When a V_S⁰ center in Pu2O2S [P-3m1] (periodic cell with 30 atoms) is calculated with r²SCAN, the net spin magnetisation per cell is 62 Bohr magnetons and the maximum local spin moment is 5.062 Bohr magnetons.
We ran LDA on an Al_S⁰ center (2-fold site) in Al2S3 [I41md] (S-rich limit, 40-atom supercell) (remark: doubtful: it includes the strain energy of another functional's geometry) and found that its ΔEf is 7.16 eV.